| formula | symmetry | functional | remark | net magnetic moment [μB per atom] |
|---|---|---|---|---|
| CoPd5Ge2Si | Amm2 | r2SCAN meta-GGA | - | 0.00 |
| monoclinic FeGeO₃(OH) | Cc, no. 9 | r2SCAN meta-GGA | - | 0.00 |
| monoclinic ordered FeAs₀.₅P₀.₅ | P2₁/m, no. 11 | DFT (PBEsol) | - | 0.00 |
| monoclinic CuHfSnO₅ | P2₁/c, no. 14 | r2SCAN+rVV10 | - | 0.00 |
| trigonal Tl₅Gd₃O₁₂ | P3̄m1, no. 164 | r2SCAN meta-GGA | the magnetic order is undecided | 0.00 |
| trigonal KBaLaTi₂ReO₉ | P3m1, no. 156 | r2SCAN+U | - | 0.00 |
| orthorhombic NaZnAl₂N₃ | Pnnm, no. 58 | r2SCAN meta-GGA | - | 0.00 |
| tetragonal LaMnF₆ | P4/nmm, no. 129 | r2SCAN+U | - | 0.00 |
| rhombohedral AlRhS₃ | R3̄, no. 148 | r2SCAN+rVV10 | - | 0.00 |
| orthorhombic Rb₂K₂ZrPo₄ | Pnma, no. 62 | r2SCAN meta-GGA | - | 0.00 |
| orthorhombic Sr₂Sc₂Te₅ | Pnma, no. 62 | r2SCAN meta-GGA | - | 0.00 |
| monoclinic YMoAlC | P2/c, no. 13 | r2SCAN meta-GGA | - | 0.00 |